DFT results

When Cu2In2HfSnO8 in No. 44 is calculated with r2SCAN (remark: doubtful: the cell and its end members may not have kept one structure), the ΔH_mix relative to CuInSnO4 (Imma) and CuInHfO4 (Imma) is 56.30 meV per atom.